DFT results

* rock-salt TiC (space group Fm-3m), (110) surface, 15.3 Å film: GGA-PBE ⟨d$_{NN}$⟩ 2.126 angstrom, film thickness t from the outermost nuclear positions 13.78 angstrom, separation of the closest pair of atoms 2.033 angstrom
* SiO2, (0001) film, about 7 Å thick, with Se for the outermost O: GGA-PBE ⟨d$_{NN}$⟩ 1.711 angstrom, z$_{max}$ − z$_{min}$ of the atomic positions 8.524 angstrom, substituent–host nearest-neighbor distance in the film 2.083 angstrom
* Au$_2$Ti (space group #139), (001) surface plane, 12.7 Å thick film: GGA-PBEsol ⟨d$_{NN}$⟩ 2.776 angstrom, film thickness t from the outermost nuclear positions 11.24 angstrom, separation of the closest pair of atoms 2.762 angstrom
* fcc cobalt metal, (001) surface plane, 8.7 Å thick film: GGA-PBEsol ⟨d$_{NN}$⟩ 2.418 angstrom, film thickness t from the outermost nuclear positions 6.839 angstrom, separation of the closest pair of atoms 2.410 angstrom
* WTaN$_2$ (space group #187), (11$\bar{2}$0) surface plane, 5.8 Å thick film: r²SCAN ⟨d$_{NN}$⟩ 2.091 angstrom, film thickness t from the outermost nuclear positions 4.220 angstrom, separation of the closest pair of atoms 2.035 angstrom
* hafnium zirconate (space group #59), (010) surface plane, 7.1 Å thick film: GGA-PBEsol ⟨d$_{NN}$⟩ 2.006 angstrom, film thickness t from the outermost nuclear positions 5.669 angstrom, separation of the closest pair of atoms 1.976 angstrom
* monoclinic disilver carbonate, (001) surface plane, 9.8 Å thick film: r²SCAN ⟨d$_{NN}$⟩ 1.572 angstrom, film thickness t from the outermost nuclear positions 8.738 angstrom, separation of the closest pair of atoms 1.275 angstrom
* orthorhombic LaScO3 (space group Pnma), (001) surface, 5.6 Å film: GGA-PBEsol ⟨d$_{NN}$⟩ 2.085 angstrom, film thickness t from the outermost nuclear positions 4.566 angstrom, separation of the closest pair of atoms 1.971 angstrom
* Ga$_2$TeSe (space group #8), two-dimensional crystal, 2 monolayers: PBE+D3(BJ) ⟨d$_{NN}$⟩ 2.510 angstrom, z$_{max}$ − z$_{min}$ of the atomic positions 12.66 angstrom, mean interlayer distance 7.232 angstrom
* NiIrLaAs$_2$ (space group #129), (100) surface plane, 6.5 Å thick film: GGA-PBE ⟨d$_{NN}$⟩ 2.542 angstrom, film thickness t from the outermost nuclear positions 4.847 angstrom, separation of the closest pair of atoms 2.306 angstrom
* InGaSe2 (space group Cm), sheet, 2 layers: r²SCAN+D3(BJ) ⟨d$_{NN}$⟩ 2.512 angstrom, z$_{max}$ − z$_{min}$ of the atomic positions 8.318 angstrom, mean interlayer distance 5.109 angstrom
* NiIrSi$_2$, thin (010)-oriented layer, thickness: approx. 12 Å, indexing: ordered cell, substitution: Pd for outermost Ir: GGA-PBE ⟨d$_{NN}$⟩ 2.348 angstrom, z$_{max}$ − z$_{min}$ of the atomic positions 10.78 angstrom, substituent–host nearest-neighbor distance in the film 2.394 angstrom
* O3-ScNaO$_2$ (space group #166), (11$\bar{2}$0) surface plane, 6.3 Å thick film: GGA-PBEsol ⟨d$_{NN}$⟩ 2.075 angstrom, film thickness t from the outermost nuclear positions 4.783 angstrom, separation of the closest pair of atoms 1.962 angstrom
* zirconium titanate (space group #119), (100) surface plane, 3.9 Å thick film: GGA-PBEsol ⟨d$_{NN}$⟩ 1.898 angstrom, film thickness t from the outermost nuclear positions 3.207 angstrom, separation of the closest pair of atoms 1.784 angstrom
* orthorhombic barium dichloride, (001) surface plane, 9.4 Å thick film: r²SCAN ⟨d$_{NN}$⟩ 3.057 angstrom, separation of the closest pair of atoms 3.025 angstrom
* Zr$_2$CSn MAX phase (space group #194), (11$\bar{2}$0) surface plane, 5.0 Å thick film: GGA-PBEsol ⟨d$_{NN}$⟩ 2.382 angstrom, film thickness t from the outermost nuclear positions 3.190 angstrom, separation of the closest pair of atoms 2.149 angstrom
* B2NP (space group P3m1), (11-20) surface, 8.7 Å film: GGA-PBE ⟨d$_{NN}$⟩ 1.632 angstrom, film thickness t from the outermost nuclear positions 8.059 angstrom, separation of the closest pair of atoms 1.448 angstrom
* GaBAsSb (space group #160), (11$\bar{2}$0) surface plane, 7.7 Å thick film: GGA-PBEsol ⟨d$_{NN}$⟩ 2.190 angstrom, film thickness t from the outermost nuclear positions 6.616 angstrom, separation of the closest pair of atoms 2.010 angstrom
* Sn2CGe (space group Pmn21), (100) surface, 7.8 Å film: GGA-PBEsol ⟨d$_{NN}$⟩ 2.266 angstrom, film thickness t from the outermost nuclear positions 6.994 angstrom, separation of the closest pair of atoms 2.096 angstrom
* CoTiSi (space group #189), (10$\bar{1}$0) surface plane, 5.2 Å thick film: GGA-PBEsol ⟨d$_{NN}$⟩ 2.388 angstrom, film thickness t from the outermost nuclear positions 4.234 angstrom, separation of the closest pair of atoms 2.305 angstrom
* CuPt-ordered Ga2AsSb (space group R3m), (11-20) surface, 6.3 Å film: GGA-PBEsol ⟨d$_{NN}$⟩ 2.507 angstrom, film thickness t from the outermost nuclear positions 4.874 angstrom, separation of the closest pair of atoms 2.443 angstrom
* B$_2$Te$_5$ (space group #87), (100) surface plane, 16.0 Å thick film: GGA-PBE ⟨d$_{NN}$⟩ 2.365 angstrom, film thickness t from the outermost nuclear positions 14.45 angstrom, separation of the closest pair of atoms 2.250 angstrom
* PdTiSi$_2$ (space group #26), (010) surface plane, 9.5 Å thick film: GGA-PBEsol ⟨d$_{NN}$⟩ 2.415 angstrom, film thickness t from the outermost nuclear positions 8.813 angstrom, separation of the closest pair of atoms 2.346 angstrom
* LiSbTe2 (space group R-3m), (11-20) surface, 8.5 Å film: GGA-PBEsol ⟨d$_{NN}$⟩ 2.780 angstrom, film thickness t from the outermost nuclear positions 6.667 angstrom, separation of the closest pair of atoms 2.742 angstrom